Computed values

Sc2Rh3Sn [#164] was studied in r²SCAN, where its resistivity–mean free path product along the worst axis equals 16.6 ×10⁻¹⁶ Ω m².